Computed values

formula; symmetry; case; method; remark; smallest-magnitude principal value of the ¹⁷⁷Hf hyperfine tensor [MHz]; ¹⁷⁷Hf A-tensor eigenvalue of intermediate magnitude [MHz]; ¹⁷⁷Hf HFC principal value Aii (greatest in magnitude) [MHz]
HZO (HfZrO₄); Pc, #7; La_Zr-Y_Zr, polar orthorhombic phase, Hf and Zr in alternate (001) planes, charge -1, spin 1/2, about C1 symmetry, nucleus: Hf with 7 O at 2.03 to 2.26 Å, 2.06 Å from the atom with the most spin; hybrid DFT (HSE06); "this charge is never the stable one; the isotropic part lacks core polarization"; -25.0; -25.2; -27.5
monoclinic HfO2; P21/c; Sc on Hf's site next to a vacancy of O, charge 0, spin 1/2, on the O site with 3 Hf at a mean 2.08 Å, about C1 symmetry, nucleus: Hf with 7 O at 2.05 to 2.25 Å, 3.38 Å from the atom with the most spin; hybrid DFT (HSE06); "hardly checked against measurements for such a metal; the orbital term is left out, and may be large; the isotropic part lacks core polarization"; 15.5; 16.1; 17.0